{"compound": "Ca2ThS4", "space_group": "Cmmm", "system": "-1.5% uniaxial strain along [001]", "method": "r2SCAN", "longest Th–neighbour distance in the first coordination sphere [Å]": 2.786, "mean ε_trans [%]": 0.407}